Calculated properties

Crystal & Space group & Case & Method & Remark & Result \\
\hline
TiSi$_{2}$ & Fddd, #70 & Ag dissolved, rich limits set by the pure elements or spontaneous vacancies, ignoring other compounds & RPBE on r2SCAN geometries & not checked against measurements & equilibrium activation energy of diffusion as an interstitial, from its most stable site (Ti-rich) 3.15 eV; equilibrium activation energy of diffusion as an interstitial, from its most stable site (Si-rich) 2.77 eV \\
TiC & Fm$\bar{3}$m, #225 & Ni dissolved, rich limits set by the pure elements or spontaneous vacancies, ignoring other compounds & DFT (r2SCAN) & not checked against measurements & equilibrium activation energy of diffusion as an interstitial, from its most stable site (Ti-rich) 3.58 eV; equilibrium activation energy of diffusion as an interstitial, from its most stable site (C-rich) 3.66 eV \\
MoSi2 & I4/mmm & dissolved Ag, rich limits set by the pure elements or spontaneous vacancies, ignoring other compounds & optB86b-vdW on r2SCAN geometries & not checked against measurements; may not be converged with the cell's size; this route is in doubt & equilibrium activation energy of diffusion as an interstitial, from its most stable site (Mo-rich) 6.68 eV; equilibrium activation energy of diffusion as an interstitial, from its most stable site (Si-rich) 6.09 eV \\
TaC & Fm$\bar{3}$m, #225 & Al dissolved, rich limits set by the pure elements or spontaneous vacancies, ignoring other compounds & optB86b-vdW on r2SCAN geometries & not checked against measurements & equilibrium activation energy of diffusion as an interstitial, from its most stable site (Ta-rich) 9.63 eV; equilibrium activation energy of diffusion as an interstitial, from its most stable site (C-rich) 10.22 eV \\
Zr & P6$_{3}$/mmc, #194 & Co dissolved & PBEsol on r2SCAN geometries & the same calculation in r2SCAN missed its lab check; this route is in doubt & equilibrium activation energy of diffusion as an interstitial, from its most stable site 0.35 eV \\
Ta$_{4}$N$_{3}$ & I4/mmm, #139 & Al dissolved, an ordered alloy, rich limits set by the pure elements or spontaneous vacancies, ignoring other compounds & optB86b-vdW on r2SCAN geometries & not checked against measurements & equilibrium activation energy of diffusion as an interstitial, from its most stable site (Ta-rich) 8.13 eV; equilibrium activation energy of diffusion as an interstitial, from its most stable site (N-rich) 8.92 eV \\
W$_{2}$C & P$\bar{3}$1m, #162 & Ni dissolved, rich limits set by the pure elements or spontaneous vacancies, ignoring other compounds & DFT (r2SCAN) & not checked against measurements & equilibrium activation energy of diffusion as an interstitial, from its most stable site (W-rich) 4.00 eV; equilibrium activation energy of diffusion as an interstitial, from its most stable site (C-rich) 4.04 eV \\
TiB$_{2}$ & P6/mmm, #191 & Ru dissolved, rich limits set by the pure elements or spontaneous vacancies, ignoring other compounds & DFT (r2SCAN) & not checked against measurements; may not be converged with the cell's size; this route is in doubt & equilibrium activation energy of diffusion as an interstitial, from its most stable site (Ti-rich) 7.09 eV; equilibrium activation energy of diffusion as an interstitial, from its most stable site (B-rich) 10.45 eV \\
TaSi2 & P6222 & dissolved Mn, rich limits set by the pure elements or spontaneous vacancies, ignoring other compounds & optB86b-vdW on r2SCAN geometries & not checked against measurements & equilibrium activation energy of diffusion as an interstitial, from its most stable site (Ta-rich) 3.67 eV; equilibrium activation energy of diffusion as an interstitial, from its most stable site (Si-rich) 4.19 eV \\
WSi2 & I4/mmm & dissolved Au, rich limits set by the pure elements or spontaneous vacancies, ignoring other compounds & PBEsol on r2SCAN geometries & not checked against measurements; may not be converged with the cell's size; this route is in doubt & equilibrium activation energy of diffusion as an interstitial, from its most stable site (W-rich) 5.94 eV; equilibrium activation energy of diffusion as an interstitial, from its most stable site (Si-rich) 5.44 eV \\
ZrN & Fm$\bar{3}$m, #225 & Zn dissolved, rich limits set by the pure elements or spontaneous vacancies, ignoring other compounds & optB86b-vdW on r2SCAN geometries & not checked against measurements & equilibrium activation energy of diffusion as an interstitial, from its most stable site (Zr-rich) 6.79 eV; equilibrium activation energy of diffusion as an interstitial, from its most stable site (N-rich) 9.17 eV \\
CoSi$_{2}$ & Fm$\bar{3}$m, #225 & Mg dissolved, rich limits set by the pure elements or spontaneous vacancies, ignoring other compounds & optB86b-vdW on r2SCAN geometries & not checked against measurements & equilibrium activation energy of diffusion as an interstitial, from its most stable site (Co-rich) 3.21 eV; equilibrium activation energy of diffusion as an interstitial, from its most stable site (Si-rich) 2.54 eV \\
Ti$_{5}$Si$_{3}$ & P6$_{3}$/mcm, #193 & Li dissolved, rich limits set by the pure elements or spontaneous vacancies, ignoring other compounds & optB86b-vdW on r2SCAN geometries & not checked against measurements & equilibrium activation energy of diffusion as an interstitial, from its most stable site (Ti-rich) 0.64 eV; equilibrium activation energy of diffusion as an interstitial, from its most stable site (Si-rich) 1.85 eV \\
Nb$_{2}$N & P$\bar{3}$1m, #162 & Mo dissolved, rich limits set by the pure elements or spontaneous vacancies, ignoring other compounds & PBEsol on r2SCAN geometries & not checked against measurements; a lower, disordered structure isn't counted; this route is in doubt & equilibrium activation energy of diffusion as an interstitial, from its most stable site (Nb-rich) 7.01 eV; equilibrium activation energy of diffusion as an interstitial, from its most stable site (N-rich) 8.61 eV \\
Ta2N & P-31m & dissolved Li, rich limits set by the pure elements or spontaneous vacancies, ignoring other compounds & DFT (r2SCAN) & not checked against measurements & equilibrium activation energy of diffusion as an interstitial, from its most stable site (Ta-rich) 4.91 eV; equilibrium activation energy of diffusion as an interstitial, from its most stable site (N-rich) 6.46 eV \\
V$_{2}$N & P$\bar{3}$1m, #162 & Al dissolved, rich limits set by the pure elements or spontaneous vacancies, ignoring other compounds & DFT (r2SCAN) & not checked against measurements & equilibrium activation energy of diffusion as an interstitial, from its most stable site (V-rich) 5.71 eV; equilibrium activation energy of diffusion as an interstitial, from its most stable site (N-rich) 7.35 eV \\
HfN & Fm-3m & dissolved Mn, rich limits set by the pure elements or spontaneous vacancies, ignoring other compounds & DFT (r2SCAN) & not checked against measurements & equilibrium activation energy of diffusion as an interstitial, from its most stable site (Hf-rich) 6.89 eV; equilibrium activation energy of diffusion as an interstitial, from its most stable site (N-rich) 7.77 eV \\
Mo$_{2}$N & I4$_{1}$/amd, #141 & Au dissolved, rich limits set by the pure elements or spontaneous vacancies, ignoring other compounds & optB86b-vdW on r2SCAN geometries & not checked against measurements; the host's order may not be its lowest; the perfect host can distort, which makes this less sure; a lower, rearranged form of the interstitial may be missing; this route is in doubt & equilibrium activation energy of diffusion as an interstitial, from its most stable site (Mo-rich) 6.05 eV; equilibrium activation energy of diffusion as an interstitial, from its most stable site (N-rich) 6.30 eV \\
MoN & Pnma, #62 & Ti dissolved, rich limits set by the pure elements or spontaneous vacancies, ignoring other compounds & DFT (r2SCAN) & not checked against measurements; the perfect host can distort, which makes this less sure; this route is in doubt & equilibrium activation energy of diffusion as an interstitial, from its most stable site (Mo-rich) 9.74 eV; equilibrium activation energy of diffusion as an interstitial, from its most stable site (N-rich) 10.76 eV \\
Ta & Im$\bar{3}$m, #229 & Cu dissolved & RPBE on r2SCAN geometries & the same calculation in r2SCAN missed its lab check & equilibrium activation energy of diffusion as an interstitial, from its most stable site 2.90 eV \\
NiSi & Pnma, #62 & Li dissolved, rich limits set by the pure elements or spontaneous vacancies, ignoring other compounds & PBEsol on r2SCAN geometries & not checked against measurements & equilibrium activation energy of diffusion as an interstitial, from its most stable site (Ni-rich) 3.34 eV; equilibrium activation energy of diffusion as an interstitial, from its most stable site (Si-rich) 2.31 eV \\
Hf & P6$_{3}$/mmc, #194 & Ru dissolved & PBEsol on r2SCAN geometries & the same calculation in r2SCAN missed its lab check; this route is in doubt & equilibrium activation energy of diffusion as an interstitial, from its most stable site 1.76 eV \\
Ti & P63/mmc & dissolved Co & DFT (r2SCAN) & this method missed its lab check; this route is in doubt & equilibrium activation energy of diffusion as an interstitial, from its most stable site 0.98 eV \\
ZrB$_{2}$ & P6/mmm, #191 & Mo dissolved, rich limits set by the pure elements or spontaneous vacancies, ignoring other compounds & PBEsol on r2SCAN geometries & not checked against measurements; may not be converged with the cell's size; this route is in doubt & equilibrium activation energy of diffusion as an interstitial, from its most stable site (Zr-rich) 11.39 eV; equilibrium activation energy of diffusion as an interstitial, from its most stable site (B-rich) 14.63 eV \\
TaN & P$\bar{6}$m2, #187 & Ru dissolved, rich limits set by the pure elements or spontaneous vacancies, ignoring other compounds & optB86b-vdW on r2SCAN geometries & not checked against measurements & equilibrium activation energy of diffusion as an interstitial, from its most stable site (Ta-rich) 9.42 eV; equilibrium activation energy of diffusion as an interstitial, from its most stable site (N-rich) 12.09 eV \\
Nb & Im$\bar{3}$m, #229 & Cu dissolved & RPBE on r2SCAN geometries & the same calculation in r2SCAN missed its lab check & equilibrium activation energy of diffusion as an interstitial, from its most stable site 2.53 eV \\
TiN & Fm$\bar{3}$m, #225 & Pt dissolved, rich limits set by the pure elements or spontaneous vacancies, ignoring other compounds & RPBE on r2SCAN geometries & not checked against measurements & equilibrium activation energy of diffusion as an interstitial, from its most stable site (Ti-rich) 6.83 eV; equilibrium activation energy of diffusion as an interstitial, from its most stable site (N-rich) 6.61 eV \\
W & Pm-3n & dissolved Co & RPBE on r2SCAN geometries & the same calculation in r2SCAN missed its lab check & equilibrium activation energy of diffusion as an interstitial, from its most stable site 4.53 eV \\
IrO2 & P42/mnm & dissolved Ru, rich limits set by the pure elements or spontaneous vacancies, ignoring other compounds & optB86b-vdW on r2SCAN geometries & not checked against measurements & equilibrium activation energy of diffusion as an interstitial, from its most stable site (Ir-rich) 5.68 eV; equilibrium activation energy of diffusion as an interstitial, from its most stable site (O-rich) 8.52 eV \\
Ti$_{2}$N & P4$_{2}$/mnm, #136 & Mo dissolved, rich limits set by the pure elements or spontaneous vacancies, ignoring other compounds & PBEsol on r2SCAN geometries & not checked against measurements; a lower, disordered structure isn't counted; this route is in doubt & equilibrium activation energy of diffusion as an interstitial, from its most stable site (Ti-rich) 4.99 eV; equilibrium activation energy of diffusion as an interstitial, from its most stable site (N-rich) 7.20 eV \\
Mo$_{2}$C & Pbcn, #60 & Ni dissolved, rich limits set by the pure elements or spontaneous vacancies, ignoring other compounds & RPBE on r2SCAN geometries & not checked against measurements & equilibrium activation energy of diffusion as an interstitial, from its most stable site (Mo-rich) 3.57 eV; equilibrium activation energy of diffusion as an interstitial, from its most stable site (C-rich) 3.85 eV \\
VN & P$\bar{6}$m2, #187 & Ru dissolved, rich limits set by the pure elements or spontaneous vacancies, ignoring other compounds & RPBE on r2SCAN geometries & not checked against measurements; this route is in doubt & equilibrium activation energy of diffusion as an interstitial, from its most stable site (V-rich) 9.07 eV; equilibrium activation energy of diffusion as an interstitial, from its most stable site (N-rich) 11.02 eV \\